FeGe3 in P-1, triclinic / r2SCAN+rVV10 (remark: doubtful: it includes the strain energy of another functional's geometry) / enthalpy of formation: 0.22 eV per atom
RbK2PtO4 in I-4m2, tetragonal / BEEF-vdW (remark: doubtful: it includes the strain energy of another functional's geometry) / enthalpy of formation: -1.08 eV per atom
PtAl4Si in R-3m, rhombohedral / DFT-PBEsol / enthalpy of formation: -0.45 eV per atom
Ga6Te5Se in Cm / DFT (LDA) (remark: doubtful: it includes the strain energy of another functional's geometry) / enthalpy of formation: -0.32 eV per atom
RuBiAs in P21/c, monoclinic / SG4 (remark: doubtful: it includes the strain energy of another functional's geometry) / enthalpy of formation: -0.12 eV per atom
Cu2MoCl6 in R3, sheet, 1 layer / MS0 (remark: doubtful: it includes the strain energy of another functional's geometry) / enthalpy of formation: -0.70 eV per atom
HfMoAs in P-62m, hexagonal / WC (remark: doubtful: it includes the strain energy of another functional's geometry) / enthalpy of formation: -0.68 eV per atom
ordered In0.5Ga0.5Se in Pmma, orthorhombic / r2SCAN+D4 (remark: doubtful: it includes the strain energy of another functional's geometry) / enthalpy of formation: -0.65 eV per atom
Na2Cu2CrTe4 in C2/m, monoclinic / MACE-MPA-0 (machine-learned potential) / enthalpy of formation: -0.41 eV per atom
Ag2Cu5 in I4/mmm, tetragonal / BLYP (remark: doubtful: it includes the strain energy of another functional's geometry) / enthalpy of formation: 0.09 eV per atom
MgYPt2 in Fm-3m, cubic / SevenNet-l3i5 (machine-learned potential) / enthalpy of formation: -1.02 eV per atom
Cu3Al in P3m1, trigonal / DFT-HSE06 (remark: doubtful: it includes the strain energy of another functional's geometry) / enthalpy of formation: -0.05 eV per atom [measured: Cu3Al (phase not stated): formation enthalpy = -16.8 kcal/mol (298 K)]
RuPtNiAl3 in P4mm / DFT-r2SCAN / enthalpy of formation: -0.85 eV per atom
ordered Ga0.7Al0.3 in C2/m, monoclinic / r2SCAN+D4 / enthalpy of formation: 0.11 eV per atom
Y5Ag in P4/mmm, tetragonal / SOGGA (remark: doubtful: it includes the strain energy of another functional's geometry) / enthalpy of formation: -0.05 eV per atom
SnHfSi2O7 in C2, monoclinic / DFT (LDA) (remark: doubtful: it includes the strain energy of another functional's geometry) / enthalpy of formation: -3.05 eV per atom